DFT results

Crystal & System & Theory & Remark & O K-edge absorption onset at a cross section of 0.25 Mb [eV] & O K-edge XAS intensity-weighted average energy (IWAE, 528–548 eV) [eV] & Energy position of peak 1 of 2 in the O K-edge X-ray absorption near-edge structure [eV] & Energy position of oxygen K-edge XANES peak 2 of 2 [eV] \\
\hline
reduced-density amorphous InGaZnO$_{4}$ (ρ = 5.24 g cm⁻³) & O atom (neighbours Ga at 1.88 Å (which has 4 O), Ga at 1.90 Å (4 O), Zn at 1.98 Å (4 O)), defect-free, quenched sample 2, 1 eV broadening, energy scale calibrated to ZnO's measured peak & r²SCAN with half a core hole & such values missed their lab check; a learned potential made the glass & 532.30 & 538.93 & 534.9 & 539.0 \\